We ran optB86b-vdW on HBrO [Pnma] and found that its formation energy is -0.44 eV per atom.
We ran r2SCAN on ZnMg [Pm-3m] and found that its formation energy is -0.07 eV per atom. In experiments on ZnMg (phase not stated), the formation enthalpy is -4 kcal/mol (298 K).